First-principles data

When hexagonal Al3Hf2C4 [No. 194] is calculated with DFT-r2SCAN, the percent change in lattice parameter a per 1% change in volume is 0.30 and the per cent change in c-axis length for a unit-cell volume change of 1 per cent is 0.40. When hexagonal calcium monoaluminate is calculated with DFT-r2SCAN, the percent change in lattice parameter a per 1% change in volume is 0.23 and the per cent change in c-axis length for a unit-cell volume change of 1 per cent is 0.54. We ran DFT-r2SCAN on rhombohedral TiZr3N4 [No. 166] and found that its percent change in lattice parameter a per 1% change in volume is 0.34 and its per cent change in c-axis length for a unit-cell volume change of 1 per cent is 0.32. When SiB3 [Imma] is calculated with DFT-r2SCAN, the percent change in lattice parameter a per 1% change in volume is 0.40, the per cent change in b-axis length for a unit-cell volume change of 1 per cent is 0.30 and the per cent change in c-axis length for a unit-cell volume change of 1 per cent is 0.30. We ran DFT-r2SCAN on La5Nb2O12 [C2/m] and found that its percent change in lattice parameter a per 1% change in volume is 0.28, its per cent change in b-axis length for a unit-cell volume change of 1 per cent is 0.34 and its per cent change in c-axis length for a unit-cell volume change of 1 per cent is 0.39. When tetragonal PtSrGe3 [No. 107] is calculated with DFT-r2SCAN, the percent change in lattice parameter a per 1% change in volume is 0.35 and the per cent change in c-axis length for a unit-cell volume change of 1 per cent is 0.31. When marcasite-type ruthenium diphosphide is calculated with DFT-r2SCAN, the percent change in lattice parameter a per 1% change in volume is 0.24, the per cent change in b-axis length for a unit-cell volume change of 1 per cent is 0.29 and the per cent change in c-axis length for a unit-cell volume change of 1 per cent is 0.47. We ran DFT-r2SCAN on triclinic copper(II) orthoarsenate [No. 2] and found that its percent change in lattice parameter a per 1% change in volume is 0.18, its per cent change in b-axis length for a unit-cell volume change of 1 per cent is 0.60 and its per cent change in c-axis length for a unit-cell volume change of 1 per cent is 0.14. When FeGe2 [I4/mcm] is calculated with DFT-r2SCAN, the percent change in lattice parameter a per 1% change in volume is 0.34 and the per cent change in c-axis length for a unit-cell volume change of 1 per cent is 0.32. When tetragonal ScTbGe [No. 139] is calculated with DFT-r2SCAN, the percent change in lattice parameter a per 1% change in volume is 0.37 and the per cent change in c-axis length for a unit-cell volume change of 1 per cent is 0.26. We ran DFT-r2SCAN on kesterite-type copper zinc tin sulphide and found that its percent change in lattice parameter a per 1% change in volume is 0.34 and its per cent change in c-axis length for a unit-cell volume change of 1 per cent is 0.32. When KAsO2 [Pbcm] is calculated with DFT-r2SCAN, the percent change in lattice parameter a per 1% change in volume is 0.65, the per cent change in b-axis length for a unit-cell volume change of 1 per cent is 0.22 and the per cent change in c-axis length for a unit-cell volume change of 1 per cent is 0.14. We ran DFT-r2SCAN on tetragonal In2CdGeN4 [No. 121] and found that its percent change in lattice parameter a per 1% change in volume is 0.28 and its per cent change in c-axis length for a unit-cell volume change of 1 per cent is 0.43. When tetragonal Au2PrSi2 [No. 139] is calculated with DFT-r2SCAN, the percent change in lattice parameter a per 1% change in volume is 0.39 and the per cent change in c-axis length for a unit-cell volume change of 1 per cent is 0.21. We ran DFT-r2SCAN on MgZn2-type Tc2Th and found that its percent change in lattice parameter a per 1% change in volume is 0.26 and its per cent change in c-axis length for a unit-cell volume change of 1 per cent is 0.48. We ran DFT-r2SCAN on monoclinic AlGaS3 [No. 9] and found that its percent change in lattice parameter a per 1% change in volume is 0.46, its per cent change in b-axis length for a unit-cell volume change of 1 per cent is 0.37 and its per cent change in c-axis length for a unit-cell volume change of 1 per cent is 0.18. We ran DFT-r2SCAN on hexagonal chromium(III) nitride [No. 187] and found that its percent change in lattice parameter a per 1% change in volume is 0.38 and its per cent change in c-axis length for a unit-cell volume change of 1 per cent is 0.23. When rhombohedral NiCoSi4 [No. 166] is calculated with DFT-r2SCAN, the percent change in lattice parameter a per 1% change in volume is 0.33 and the per cent change in c-axis length for a unit-cell volume change of 1 per cent is 0.34. When hexagonal Laves phase Be2Fe is calculated with DFT-r2SCAN, the percent change in lattice parameter a per 1% change in volume is 0.34 and the per cent change in c-axis length for a unit-cell volume change of 1 per cent is 0.32. When γ-Ti3O5 [C2/c] is calculated with r2SCAN+U, the percent change in lattice parameter a per 1% change in volume is 0.37, the per cent change in b-axis length for a unit-cell volume change of 1 per cent is 0.34 and the per cent change in c-axis length for a unit-cell volume change of 1 per cent is 0.35. When tetragonal CdCuAgGeSe4 [No. 82] is calculated with r2SCAN+rVV10, the percent change in lattice parameter a per 1% change in volume is 0.28 and the per cent change in c-axis length for a unit-cell volume change of 1 per cent is 0.43. When zircon scandium orthovanadate is calculated with DFT-r2SCAN, the percent change in lattice parameter a per 1% change in volume is 0.37 and the per cent change in c-axis length for a unit-cell volume change of 1 per cent is 0.26. We ran r2SCAN+U on rhombohedral CrInSr3O6 [No. 167] and found that its percent change in lattice parameter a per 1% change in volume is 0.37 and its per cent change in c-axis length for a unit-cell volume change of 1 per cent is 0.26. When trigonal Zn2SrF6 [No. 162] is calculated with DFT-r2SCAN, the percent change in lattice parameter a per 1% change in volume is 0.23 and the per cent change in c-axis length for a unit-cell volume change of 1 per cent is 0.55. When tetragonal Ti4Sr3BaO12 [No. 123] is calculated with DFT-r2SCAN, the percent change in lattice parameter a per 1% change in volume is 0.33 and the per cent change in c-axis length for a unit-cell volume change of 1 per cent is 0.34. We ran DFT-r2SCAN on tetragonal In3CuP2S2 [No. 115] and found that its percent change in lattice parameter a per 1% change in volume is 0.31 and its per cent change in c-axis length for a unit-cell volume change of 1 per cent is 0.38. We ran DFT-r2SCAN on triclinic LaBN2 [No. 2] and found that its percent change in lattice parameter a per 1% change in volume is 0.34, its per cent change in b-axis length for a unit-cell volume change of 1 per cent is 0.59 and its per cent change in c-axis length for a unit-cell volume change of 1 per cent is 0.23. When orthorhombic SnB5O7F3 [No. 36] is calculated with DFT-r2SCAN, the percent change in lattice parameter a per 1% change in volume is 0.11, the per cent change in b-axis length for a unit-cell volume change of 1 per cent is 0.44 and the per cent change in c-axis length for a unit-cell volume change of 1 per cent is 0.44. When Mn5Ge3 [P63/mcm] is calculated with DFT-r2SCAN, the percent change in lattice parameter a per 1% change in volume is 0.32 and the per cent change in c-axis length for a unit-cell volume change of 1 per cent is 0.35. When tetragonal Zn2MnBa2As2O2 [No. 139] is calculated with DFT-r2SCAN, the percent change in lattice parameter a per 1% change in volume is 0.20 and the per cent change in c-axis length for a unit-cell volume change of 1 per cent is 0.60. We ran r2SCAN+rVV10 on hexagonal FeDy6Te2 [No. 189] and found that its percent change in lattice parameter a per 1% change in volume is 0.28 and its per cent change in c-axis length for a unit-cell volume change of 1 per cent is 0.43. We ran DFT-r2SCAN on orthorhombic NiZrGe [No. 62] and found that its percent change in lattice parameter a per 1% change in volume is 0.37, its per cent change in b-axis length for a unit-cell volume change of 1 per cent is 0.31 and its per cent change in c-axis length for a unit-cell volume change of 1 per cent is 0.32.